Computed values

* Ti3Ni4Ga2 (P-3m1): r²SCAN ε2 at 0.5 eV excluding the intraband (Drude) term 86, ε2 at 0.75 eV excluding the intraband (Drude) term 49, ε2 at 1 eV excluding the intraband (Drude) term 32, ε2 at 1.25 eV excluding the intraband (Drude) term 27, ε2 at 1.5 eV excluding the intraband (Drude) term 26, ε2 at 2 eV excluding the intraband (Drude) term 17
* Sc6Si2Te3Se (C2/m): r²SCAN ε2 at 3 eV excluding the intraband (Drude) term 9.7, ε2 at 5 eV excluding the intraband (Drude) term 7.4
* ZrPdAgZn (F-43m): r²SCAN ε2 at 0.5 eV excluding the intraband (Drude) term 102, ε2 at 0.75 eV excluding the intraband (Drude) term 46, ε2 at 1 eV excluding the intraband (Drude) term 24, ε2 at 1.25 eV excluding the intraband (Drude) term 15, ε2 at 1.5 eV excluding the intraband (Drude) term 12, ε2 at 2 eV excluding the intraband (Drude) term 11
* YbMo6S8 (R-3): r²SCAN ε2 at 0.5 eV excluding the intraband (Drude) term 11, ε2 at 0.75 eV excluding the intraband (Drude) term 5.1, ε2 at 1 eV excluding the intraband (Drude) term 3.9, ε2 at 1.25 eV excluding the intraband (Drude) term 2.5, ε2 at 1.5 eV excluding the intraband (Drude) term 1.7, ε2 at 2 eV excluding the intraband (Drude) term 11
* La3Y2Se6 (R-3m): r2SCAN+rVV10 ε2 at 0.5 eV excluding the intraband (Drude) term 7.9, ε2 at 0.75 eV excluding the intraband (Drude) term 35, ε2 at 1 eV excluding the intraband (Drude) term 15, ε2 at 1.25 eV excluding the intraband (Drude) term 1.4, ε2 at 1.5 eV excluding the intraband (Drude) term 1.1, ε2 at 2 eV excluding the intraband (Drude) term 2.1
* Rh2P (Fm-3m): r²SCAN ε2 at 0.5 eV excluding the intraband (Drude) term 18, ε2 at 0.75 eV excluding the intraband (Drude) term 11, ε2 at 1 eV excluding the intraband (Drude) term 12, ε2 at 1.25 eV excluding the intraband (Drude) term 14, ε2 at 1.5 eV excluding the intraband (Drude) term 14, ε2 at 2 eV excluding the intraband (Drude) term 15
* Y3ScAl4 (P4/mmm): r²SCAN ε2 at 0.5 eV excluding the intraband (Drude) term 18, ε2 at 0.75 eV excluding the intraband (Drude) term 18, ε2 at 1 eV excluding the intraband (Drude) term 23, ε2 at 1.25 eV excluding the intraband (Drude) term 29, ε2 at 1.5 eV excluding the intraband (Drude) term 34, ε2 at 2 eV excluding the intraband (Drude) term 31
* MnCuZn2 (P4/mmm): r²SCAN ε2 at 0.5 eV excluding the intraband (Drude) term 63, ε2 at 0.75 eV excluding the intraband (Drude) term 56, ε2 at 1 eV excluding the intraband (Drude) term 51, ε2 at 1.25 eV excluding the intraband (Drude) term 26, ε2 at 1.5 eV excluding the intraband (Drude) term 17, ε2 at 2 eV excluding the intraband (Drude) term 11
* MgAgAu2Zn2 (P-3m1): r²SCAN ε2 at 3 eV excluding the intraband (Drude) term 6.3, ε2 at 5 eV excluding the intraband (Drude) term 3.5
* VWMo2 (P4/mmm): r²SCAN ε2 at 0.5 eV excluding the intraband (Drude) term 24, ε2 at 0.75 eV excluding the intraband (Drude) term 26, ε2 at 1 eV excluding the intraband (Drude) term 35, ε2 at 1.25 eV excluding the intraband (Drude) term 36, ε2 at 1.5 eV excluding the intraband (Drude) term 33, ε2 at 2 eV excluding the intraband (Drude) term 25
* SrPt3Ga4 (P4/mmm): r²SCAN ε2 at 0.5 eV excluding the intraband (Drude) term 87, ε2 at 0.75 eV excluding the intraband (Drude) term 57, ε2 at 1 eV excluding the intraband (Drude) term 33, ε2 at 1.25 eV excluding the intraband (Drude) term 22, ε2 at 1.5 eV excluding the intraband (Drude) term 19, ε2 at 2 eV excluding the intraband (Drude) term 11
* MnCo2Zn (P4/mmm): r²SCAN ε2 at 3 eV excluding the intraband (Drude) term 21, ε2 at 5 eV excluding the intraband (Drude) term 7.3
* Y6AgGa2 (Immm): r²SCAN ε2 at 3 eV excluding the intraband (Drude) term 7.4, ε2 at 5 eV excluding the intraband (Drude) term 6.4
* ZrPdCu2 (Pmmn): r²SCAN ε2 at 0.5 eV excluding the intraband (Drude) term 65, ε2 at 0.75 eV excluding the intraband (Drude) term 35, ε2 at 1 eV excluding the intraband (Drude) term 25, ε2 at 1.25 eV excluding the intraband (Drude) term 18, ε2 at 1.5 eV excluding the intraband (Drude) term 16, ε2 at 2 eV excluding the intraband (Drude) term 17
* Sc6Zn2CN (Fm-3m): r²SCAN ε2 at 0.5 eV excluding the intraband (Drude) term 18, ε2 at 0.75 eV excluding the intraband (Drude) term 15, ε2 at 1 eV excluding the intraband (Drude) term 14, ε2 at 1.25 eV excluding the intraband (Drude) term 13, ε2 at 1.5 eV excluding the intraband (Drude) term 11, ε2 at 2 eV excluding the intraband (Drude) term 19
* LaGaSi (I41md): r²SCAN ε2 at 3 eV excluding the intraband (Drude) term 15, ε2 at 5 eV excluding the intraband (Drude) term 9.2